Simulation summary

NiCoSe2 (P-3m1); r2SCAN meta-GGA; largest atomic moment 2.23 μB; magnetisation 0.18 T; lead of parallel spins over the best other order -161 meV per magnetic atom
LiHg₂InTe₄ (I4̄2m); r2SCAN meta-GGA; electronic permittivity by r2SCAN 9.09